Calculated properties

| formula | system | functional | remark | migration barrier into a neighboring W vacancy [eV] |
|---|---|---|---|---|
| Zn at an W site in a-W50Si20N30 | mean value over the sites sampled | PBEsol on r²SCAN geometries | not checked against measurements; a learned potential made the glass; only 2 sites gave a value; sites were chosen for an easy hop of the host's atom | 0.22 |
| Au at an W site in a-W36Si14N50 | mean value over the sites sampled | PBEsol on r²SCAN geometries | not checked against measurements; a learned potential made the glass; only 2 sites gave a value; sites were chosen for an easy hop of the host's atom | 1.02 |
| K at an W site in a-WSi2 | mean value over the sites sampled | RPBE on r²SCAN geometries | not checked against measurements; a learned potential made the glass; only 2 sites gave a value; sites were chosen for an easy hop of the host's atom | 1.29 |
| Zn on W's site in amorphous Ru46W28N26 | mean over sites | r2SCAN | not checked against measurements; a learned potential made the glass; other atoms move most in some hops; some hops end in hardly any well; only 2 sites gave a value; sites were chosen for an easy hop of the host's atom | 0.62 |